First-principles data

the reaction CCHCHCHC* + O* → CCHCHCC* + OH* on Ru(10-15)
functional: r2SCAN+rVV10//rev-vdW-DF2
remark: the same calculation in rev-vdW-DF2 missed its lab check
E_a relative to separately adsorbed reactants: 1.94 eV